Simulation summary

Calculations on a defect pair of the C self-interstitial and a C-on-Si antisite defect in 4H-SiC (4H polytype, charge -1, spin 1/2, on the quasi-cubic site of Si, about Cs symmetry, nucleus: Si with 4 C at 1.83 to 1.89 Å, 2.67 Å from the atom with the most spin, mean of 2 alike) with DD-PBE0 on HSE06 geometries yield a N↑ − N↓ in the atom's Voronoi cell of 0.032 electrons. With PBEsol on HSE06 geometries, we obtain for S on O's site next to interstitial Cu in monoclinic HfO2 (space group P21/c) (charge 0, spin 1/2, on the O site with 3 Hf at a mean 2.08 Å, about C1 symmetry, nucleus: Hf with 7 O at 2.08 to 2.28 Å and 1 Cu at 2.65 Å, 2.65 Å from the atom with the most spin) (remark: this charge is never the stable one) a N↑ − N↓ in the atom's Voronoi cell of 0.142 electrons.